First-principles data

Task: estimate the DFT-LDA result for Pt substituting for Pd (site 2 of 3) in La2Pd4AuSb3 [C222] (1 in 12).
Answer: electronic DOS in a window of about ±0.4 eV centered on the Fermi energy 0.468 states/eV per atom

Q: What does r2SCAN+rVV10 give for a sheet of monoclinic Bi2Sb4STe8 [Cm, no. 8] (layer count 2)?
A: The cleaving energy is 0.30 J/m2.

Task: estimate the MACE-MPA-0 (machine-learned potential) result for hexagonal Ir5Co [P-62m, no. 189] (remark: not the ground state; without LO-TO splitting).
Answer: top zone-centre optical mode 201 cm-1

Task: estimate the TASK result for the (100) face of tetragonal LaAgOSe [P4/nmm, no. 129] (10.2 Å thick film).
Answer: CBM depth below vacuum 1.54 eV

Q: What does HSEsol give for orthorhombic Ti3Al [Pmmn, no. 59]?
A: The electronic DOS in a window of about ±0.2 eV centered on the Fermi energy is 0.479 states/eV per atom.

Q: What does r2SCAN meta-GGA give for substitutional Pb on the Ge site (6-fold site) in rhombohedral Al6Ge5 [R-3c, no. 167] (sublattice concentration 1/20)?
A: The substitution energy is 0.94 eV.

Q: What does HSE06 hybrid DFT give for the (010) face of orthorhombic Y7Pd2Se2 [Imm2, no. 44] (22.7 Å thick film) (remark: doubtful: it includes the strain energy of another functional's geometry)?
A: The surface energy is 1.39 J/m2.

Q: What does HSE06 hybrid DFT give for Tl4Cr2F2I3Cl3 [C2] (remark: doubtful: it includes the strain energy of another functional's geometry)?
A: The E_form is -1.36 eV atom⁻¹.

Q: What does DSH give for a neutral O vacancy (site 1 of 2) in monoclinic CuAsO4 [C2/c, no. 15] (36 atoms per supercell)?
A: The theoretical largest E_g near the Fermi energy is 3.099 eV and the theoretical HOMO-LUMO gap is 3.099 eV.

Q: What does r2SCAN+rVV10 give for a sheet of V2MnBr6 [C2/m] (2 layers) (remark: not the ground state)?
A: The m_e* is 1.26 mₑ.

Q: What does GGA-PBEsol give for the (10-11) face of rhombohedral V6Fe7 [R-3m, no. 166] (11.8 Å thick film) (remark: doubtful)?
A: The magnetization M is 0.29 μB per atom.

Q: What does r2SCAN meta-GGA give for a neutral Cu vacancy in tetragonal SrCuF4 [I4/mcm, no. 140] (24 atoms per supercell)?
A: The maximum site-projected spin moment is 1.226 Bohr magnetons.